Computed values

Formula	Symmetry	Case	lab value	Functional	Remark	Result
monoclinic AgSn$_{4}$	C2/m, No. 12	-	-	LDA	-	near-Fermi-level density of states (DOS, window half-width ≈ 0.4 eV) 0.423 states/eV per atom
orthorhombic cesium iodate	Pmn2$_{1}$, No. 31	-	CsIO3 (phase not stated): formation enthalpy -526.3 kJ/mol (298 K)	SevenNet-0 (machine-learned potential)	-	heat of formation -1.04 eV/atom
rhombohedral LiVSe$_{2}$	R3m, No. 160	(11$\bar{2}$0) surface, film thickness 10.1 Å	-	GGA-PBEsol	-	E$_{surf}$ 0.92 J/m2
trigonal Mo$_{3}$SnS$_{6}$Se$_{2}$	P3m1, No. 156	Ge$_\text{Sn}$ defect, substituted fraction x = 1/4	-	r²SCAN	doubtful: it includes the strain energy of another functional's geometry	substitution energy E$_{sub}$ 0.11 eV
orthorhombic MgZr$_{3}$Pt$_{2}$PdAl$_{2}$	Amm2, No. 38	(010) surface, film thickness 18.6 Å	-	r2SCAN+SOC	-	electron work function 3.88 eV
monoclinic ZrTaC	C2/m, No. 12	(110) surface, film thickness 6.1 Å	-	r2SCAN+SOC	-	near-Fermi-level density of states (DOS, window half-width ≈ 0.2 eV) 0.855 states/eV per atom
delta-Pd$_{2}$Al$_{3}$	-	-	-	HSE03+SOC	-	calculated E$_{gap}$ 0.00 eV
potassium ferrite (KFeO2)	I-42d, #122	substitutional Rb on the K site, 1/8 substitution	-	PBEsol+DMFT	-	largest screened d-shell local moment in the paramagnetic phase 4.639 Bohr magnetons; max. instantaneous d moment 4.672 Bohr magnetons
orthorhombic Ti$_{3}$Pt$_{3}$Ge$_{2}$Si	Imm2, No. 44	(100) surface, film thickness 8.3 Å	-	HSE	-	VBM depth below vacuum 4.40 eV
In2Ga2P3As	P1	neutral Ga vacancy (site 4 of 4), 32-atom cell	-	LDA	doubtful	total magnetization of the cell 0.967 Bohr magnetons
tetragonal cadmium diarsenide	I4$_{1}$22, No. 98	Cl$_\text{As}$ defect, substituted fraction x = 1/16	-	HSE	doubtful: it includes the strain energy of another functional's geometry	substitution energy E$_{sub}$ 1.04 eV
tetragonal Y$_{2}$TaPd$_{9}$	P4/mmm, No. 123	B$_\text{i}^{×}$ defect, 24 atoms per supercell	-	r²SCAN	-	displacement d$_{max}$ of the most displaced host atom 0.083 Å
tetragonal Ba$_{2}$MgZn$_{3}$Ga$_{4}$	P$\bar{4}$m2, No. 115	Ba$_\text{i}^{×}$ defect, supercell size: 30 atoms, reference: pure elements	-	PET-MAD-S 1.6 (machine-learned potential)	-	E$_{f}$ 3.06 eV
trigonal Li$_{2}$UN$_{2}$	P$\bar{3}$m1, No. 164	(11$\bar{2}$0) surface, film thickness 3.4 Å	-	PBEsol+D4	-	near-Fermi-level density of states (DOS, window half-width ≈ 0.2 eV) 0.937 states/eV per atom; spin polarization ratio near the Fermi energy 76.64 %; largest single-site spin moment (m$_{max}$) 1.044 Bohr magnetons
RbAgO2	C2/c	-	-	MS-B86bl	doubtful: it includes the strain energy of another functional's geometry	heat of formation -0.64 eV/atom
orthorhombic Ba$_{2}$Au$_{4}$Sn$_{3}$Sb	C222, No. 21	Li$_\text{Au}$ defect (site 1 of 3), substituted fraction x = 1/12	-	HSE	-	near-Fermi-level density of states (DOS, window half-width ≈ 0.4 eV) 0.379 states/eV per atom
tetragonal Hf$_{2}$MnPd$_{9}$	P4/mmm, No. 123	-	-	r²SCAN	-	near-Fermi-level density of states (DOS, window half-width ≈ 0.4 eV) 0.437 states/eV per atom; spin polarization ratio near the Fermi energy 2.29 %; largest single-site spin moment (m$_{max}$) 4.354 Bohr magnetons
monoclinic Pb$_{7}$S$_{3}$Se$_{4}$	C2/m, No. 12	Va$_\text{Pb}^{×}$ defect (next to 2 S and 4 Se), 28 atoms per supercell	-	SG4	-	calculated largest energy gap near the Fermi level 0.526 eV; calculated ε(lowest unoccupied) − ε(highest occupied) 0.000 eV
scandium(III) selenide	-	Pb$_\text{Sc}$ defect in a sheet, substituted fraction x = 1/14	-	r2SCAN+rVV10	doubtful	E$_{vac}$ − E$_{CBM}$ 6.19 eV
tetragonal Ti$_{4}$CrN$_{4}$	I4/m, No. 87	-	-	HSE	-	near-Fermi-level density of states (DOS, window half-width ≈ 0.4 eV) 0.336 states/eV per atom; spin polarization ratio near the Fermi energy -25.99 %; largest single-site spin moment (m$_{max}$) 2.502 Bohr magnetons
Cu8SiGe3	I4mm	-	-	PET-OMAD-S (machine-learned potential)	-	maximum phonon frequency at Γ (simulation cell) 307.5 cm-1; ΔH$_{mix}$ relative to Cu$_{2}$Ge (P4/nmm) and Cu$_{2}$Si (P4/nmm) 3.775 meV per atom
monoclinic Ga$_{5}$Al$_{2}$P$_{7}$	Cm, No. 8	Ga$_\text{P}^{×}$ defect (site 4 of 7), 42 atoms per supercell	-	DD-PBE0	doubtful: the moment doesn't fit the electron count, so bands are partly filled on this k-mesh	calculated largest energy gap near the Fermi level 0.899 eV; calculated ε(lowest unoccupied) − ε(highest occupied) 0.000 eV; total magnetization of the cell 1.5 Bohr magnetons; largest single-site spin moment (m$_{max}$) 0.209 Bohr magnetons
Mg3Ge2	P43212	In substituting for Ge, 1 in 16	-	r²SCAN	doubtful: it includes the strain energy of another functional's geometry	substitution energy E$_{sub}$ 0.22 eV
triclinic MgSb$_{2}$P$_{2}$O$_{10}$	P1, No. 1	C$_\text{P}$ defect (site 1 of 2), substituted fraction x = 1/6	-	HSE	-	unit cell dimension a 5.543 Å; lattice constant b 5.328 Å; unit cell dimension c 7.629 Å; average bond length at the dopant site (4 nearest neighbors) 1.638 Å; atomic volume change ΔΩ/Ω$_{0}$ -5.128 %